DFT results

Q: What does GGA-PBE give for In2AlP2Sb (Imm2) (+0.75% biaxial strain in the (100) plane)?
A: The total energy per atom referenced to zero strain is 1.050 meV per atom and the mean in-plane stress (negative in compression) is 0.843 GPa.

Q: What does GGA-PBE give for SnTiS₂Se₂ (Cm, monoclinic) (-2.4% uniaxial deformation along [100])?
A: The total energy per atom referenced to zero strain is 2.200 meV per atom and the σ (uniaxial, tension positive) is -1.138 GPa.

Q: What does GGA-PBE give for In3BAs4 (Pm) (+1.5% uniaxial strain along [010])?
A: The total energy per atom referenced to zero strain is 1.149 meV per atom and the σ (uniaxial, tension positive) is 1.003 GPa.

Q: What does GGA-PBEsol give for NbZrHf₂O₈ (Amm2, orthorhombic) (+1.5% [100] uniaxial strain, lateral dimensions fixed)?
A: The total energy per atom referenced to zero strain is 2.786 meV per atom and the σ (uniaxial, tension positive) is 5.876 GPa.